Calculated properties

At the r2SCAN level, Ti₄GaAl₅ (space group P4/m, #83) shows a plasma frequency ω_p of 3.26 eV, a root-mean-square Fermi velocity of 3.32 ×10⁵ m/s, a bulk resistivity × electron mean free path of 16.3 ×10⁻¹⁶ Ω m², an ω_p,min of 3.05 eV, a maximum plasma frequency of 3.36 eV and a figure of merit ρλ along the optimal transport axis of 16.2 ×10⁻¹⁶ Ω m².
According to r2SCAN, V₃Se₄ (space group C2/m, #12) has a plasma frequency ω_p of 0.66 eV, a root-mean-square Fermi velocity of 1.90 ×10⁵ m/s, a bulk resistivity × electron mean free path of 234 ×10⁻¹⁶ Ω m², an ω_p,min of 0.36 eV, a maximum plasma frequency of 0.97 eV and a figure of merit ρλ along the optimal transport axis of 114 ×10⁻¹⁶ Ω m².
At the r²SCAN+rVV10 level, SrHfSb₂ (space group R-3m, #166) shows a plasma frequency ω_p of 2.32 eV, a root-mean-square Fermi velocity of 5.97 ×10⁵ m/s, a bulk resistivity × electron mean free path of 56.2 ×10⁻¹⁶ Ω m², an ω_p,min of 1.92 eV, a maximum plasma frequency of 2.50 eV and a figure of merit ρλ along the optimal transport axis of 49.3 ×10⁻¹⁶ Ω m².
At the r2SCAN level, Nb₁₂RhSn₃ (space group Pmmm, #47) shows a plasma frequency ω_p of 2.25 eV, a root-mean-square Fermi velocity of 2.07 ×10⁵ m/s, a bulk resistivity × electron mean free path of 22.2 ×10⁻¹⁶ Ω m², an ω_p,min of 1.89 eV, a maximum plasma frequency of 2.44 eV and a figure of merit ρλ along the optimal transport axis of 19.0 ×10⁻¹⁶ Ω m².
According to r2SCAN, Mg₂Ni₆C (space group P4/mmm, #123) has a plasma frequency ω_p of 2.03 eV, a root-mean-square Fermi velocity of 3.80 ×10⁵ m/s, a bulk resistivity × electron mean free path of 47.8 ×10⁻¹⁶ Ω m², an ω_p,min of 1.67 eV, a maximum plasma frequency of 2.19 eV and a figure of merit ρλ along the optimal transport axis of 40.8 ×10⁻¹⁶ Ω m².
At the r2SCAN level, CeNiZn (space group P-62m) shows a plasma frequency ω_p of 2.73 eV, a root-mean-square Fermi velocity of 2.21 ×10⁵ m/s, a bulk resistivity × electron mean free path of 16.5 ×10⁻¹⁶ Ω m², an ω_p,min of 2.25 eV, a maximum plasma frequency of 3.50 eV and a figure of merit ρλ along the optimal transport axis of 9.67 ×10⁻¹⁶ Ω m².
According to r2SCAN, LuPtGe (space group Pnma, #62) has a plasma frequency ω_p of 4.19 eV, a root-mean-square Fermi velocity of 5.99 ×10⁵ m/s, a bulk resistivity × electron mean free path of 17.8 ×10⁻¹⁶ Ω m², an ω_p,min of 3.53 eV, a maximum plasma frequency of 5.17 eV and a figure of merit ρλ along the optimal transport axis of 11.5 ×10⁻¹⁶ Ω m².
At the r2SCAN level, Y₃Au₂Al₉ (space group Immm, #71) shows a plasma frequency ω_p of 3.24 eV, a root-mean-square Fermi velocity of 5.74 ×10⁵ m/s, a bulk resistivity × electron mean free path of 28.6 ×10⁻¹⁶ Ω m², an ω_p,min of 2.28 eV, a maximum plasma frequency of 3.82 eV and a figure of merit ρλ along the optimal transport axis of 20.6 ×10⁻¹⁶ Ω m².
According to r2SCAN, Nb₅WMn₄ (space group P4/mmm, #123) has a plasma frequency ω_p of 4.82 eV, a root-mean-square Fermi velocity of 4.66 ×10⁵ m/s, a bulk resistivity × electron mean free path of 12.1 ×10⁻¹⁶ Ω m², an ω_p,min of 4.28 eV, a maximum plasma frequency of 5.06 eV and a figure of merit ρλ along the optimal transport axis of 10.6 ×10⁻¹⁶ Ω m².
At the r2SCAN level, SmCo₂Si₂ (space group I4/mmm, #139) shows a plasma frequency ω_p of 4.07 eV, a root-mean-square Fermi velocity of 4.61 ×10⁵ m/s, a bulk resistivity × electron mean free path of 14.8 ×10⁻¹⁶ Ω m², an ω_p,min of 3.42 eV, a maximum plasma frequency of 5.12 eV and a figure of merit ρλ along the optimal transport axis of 10.5 ×10⁻¹⁶ Ω m².
According to r2SCAN, EuGdH₄ (space group P4/mmm, #123) has a plasma frequency ω_p of 3.02 eV, a root-mean-square Fermi velocity of 3.68 ×10⁵ m/s, a bulk resistivity × electron mean free path of 20.8 ×10⁻¹⁶ Ω m², an ω_p,min of 2.98 eV, a maximum plasma frequency of 3.09 eV and a figure of merit ρλ along the optimal transport axis of 20.7 ×10⁻¹⁶ Ω m².
According to r2SCAN, BaCa₃Al₈ (space group P3m1, #156) has a plasma frequency ω_p of 4.16 eV, a root-mean-square Fermi velocity of 5.70 ×10⁵ m/s, a bulk resistivity × electron mean free path of 17.2 ×10⁻¹⁶ Ω m², an ω_p,min of 3.46 eV, a maximum plasma frequency of 4.47 eV and a figure of merit ρλ along the optimal transport axis of 15.2 ×10⁻¹⁶ Ω m².